r²SCAN predicts that Zn2CaCs2S4 in C2/m (+2% strain along [010], no Poisson relaxation) has a ΔE vs. the undeformed cell of 2.199 meV atom⁻¹ and an applied uniaxial stress (σ > 0 for tension) of 1.290 GPa.
GGA-PBEsol predicts that ZrGeO4 in I41/a (shear strain of +2.25% between the [100] and [001] directions) has a ΔE vs. the undeformed cell of 1.234 meV atom⁻¹ and a shear stress σs of 1.695 GPa.
r2SCAN+D3(BJ) gives C18H10Cl2O2S2 in P-1 (uniaxial strain ε = +0.75% along [100]) a ΔE vs. the undeformed cell of 0.020 meV atom⁻¹ and an applied uniaxial stress (σ > 0 for tension) of 0.080 GPa.
GGA-PBEsol predicts that PbK2Cl4 in C2/m ((001) biaxial strain, ε = +1.6%) has a ΔE vs. the undeformed cell of 0.781 meV atom⁻¹ and an average in-plane normal stress (+ tensile, − compressive) of 0.412 GPa.
rev-vdW-DF2 predicts that GeSb4S7 in P-3m1 ((0001) biaxial strain, ε = +0.75%) has a ΔE vs. the undeformed cell of 0.802 meV atom⁻¹ and an average in-plane normal stress (+ tensile, − compressive) of 0.784 GPa.
LDA gives Cu3N in Pm-3m ((110) biaxial strain, ε = -0.8%) a ΔE vs. the undeformed cell of 1.077 meV atom⁻¹ and an average in-plane normal stress (+ tensile, − compressive) of -1.611 GPa.
optB88-vdW predicts that high quartz (SiO2) (uniaxial strain ε = -1.6% along [0001]) has a ΔE vs. the undeformed cell of 0.999 meV atom⁻¹ and an applied uniaxial stress (σ > 0 for tension) of -1.452 GPa.
MACE-MPA-0 (machine-learned potential) gives Zn6Fe in Fm-3m ((111) biaxial strain, ε = +3%) a ΔE vs. the undeformed cell of 13.57 meV atom⁻¹ and an average in-plane normal stress (+ tensile, − compressive) of 4.479 GPa.
PET-MAD-S 1.6 (machine-learned potential) predicts that InSe in I4/mmm ((110) biaxial strain, ε = -3%) has a ΔE vs. the undeformed cell of 19.87 meV atom⁻¹ and an average in-plane normal stress (+ tensile, − compressive) of -4.651 GPa.
SevenNet-0+D3(BJ) (machine-learned potential) predicts that Li5HCl4 in I4/mmm (uniaxial strain ε = +2% along [110]) has a ΔE vs. the undeformed cell of 1.093 meV atom⁻¹ and an applied uniaxial stress (σ > 0 for tension) of 1.165 GPa.
CHGNet 0.3.0 (machine-learned potential) predicts that FeNi2 in P2/m (shear strain of +5.4% between the [010] and [001] directions) has a ΔE vs. the undeformed cell of 3.345 meV atom⁻¹ and a shear stress σs of 1.892 GPa.
r²SCAN gives Pd4TiHf2P4 in Pm (uniaxial strain ε = -0.75% along [001]) a ΔE vs. the undeformed cell of 0.639 meV atom⁻¹ and an applied uniaxial stress (σ > 0 for tension) of -1.643 GPa.
MEAM (force field) predicts that Fe5Cr3 in Cmmm (ε_biax = +2% in the (001) plane, all other strains zero) has a ΔE vs. the undeformed cell of 10.41 meV atom⁻¹ and an average in-plane normal stress (+ tensile, − compressive) of 6.666 GPa.
EAM (force field) predicts that Mo2CoPtAl8 in R3 (-3% biaxial strain in the (10-10) plane) has a ΔE vs. the undeformed cell of 11.73 meV atom⁻¹ and an average in-plane normal stress (+ tensile, − compressive) of -3.907 GPa.
SCAN+rVV10 gives Sb2Te3 in P-3m1 (uniaxial strain ε = +3% along [1-100]) a ΔE vs. the undeformed cell of 5.142 meV atom⁻¹ and an applied uniaxial stress (σ > 0 for tension) of 1.636 GPa.
GGA-PBEsol gives CuKRb2Cs2Sb2 in R-3m (ε_biax = +2% in the (10-10) plane, all other strains zero) a ΔE vs. the undeformed cell of 3.336 meV atom⁻¹ and an average in-plane normal stress (+ tensile, − compressive) of 0.683 GPa.